Simulation summary

Within DFT-PBEsol, CuGdLaO4 (Cmcm) is found to have a formation energy of -2.69 eV/atom.

Within TPSS, Al2LaO6Sc (I-42m) (remark: doubtful: it includes the strain energy of another functional's geometry) is found to have a formation energy of -3.30 eV/atom.

ClNbP (R3m) was studied in PBE+D3(BJ), where its formation energy equals -0.58 eV/atom.

Within PBE+D3(BJ), Cs2F6Pb (Fm-3m) is found to have a formation energy of -2.44 eV/atom.

Within DFT (LDA), BiGeSbTe4 (P2/m) (remark: doubtful: it includes the strain energy of another functional's geometry) is found to have a formation energy of 0.00 eV/atom.

CoHfLa2O6 (P4/mmm) was studied in DFT-PBEsol (remark: doubtful), where its formation energy equals -2.90 eV/atom.

HgO2Zn (Cmmm) was studied in MACE-MPA-0 (machine-learned potential), where its formation energy equals -0.91 eV/atom.

Cd3MgO8Sn4 (P3m1) was studied in DFT-PBEsol, where its formation energy equals -1.28 eV/atom.

Within DFT-PBE, PbSe3Zr (P63/mmc) (remark: doubtful: it includes the strain energy of another functional's geometry) is found to have a formation energy of -0.76 eV/atom.

AuSScTe (R3m) was studied in DFT (LDA), where its formation energy equals -0.74 eV/atom.

Within DFT-PBEsol, Ag2Ga (P-62m) is found to have a formation energy of -0.08 eV/atom.

Cd2Hg2S3Se (P3m1) was studied in SevenNet-l3i5 (machine-learned potential), where its formation energy equals -0.38 eV/atom.

Within PET-OMat-S+D3(BJ) (machine-learned potential), GaSSeTl (P-6m2) is found to have a formation energy of -0.35 eV/atom.

Within DFT-r2SCAN, S3Se4TeW4 (P3m1) (remark: doubtful: it includes the strain energy of another functional's geometry) is found to have a formation energy of -0.62 eV/atom.

Cd2ClP (P3m1) was studied in DFT-PBEsol, where its formation energy equals -0.34 eV/atom.

Within DFT-PBE, Fe2O6RuTi (R3) is found to have a formation energy of -1.63 eV/atom.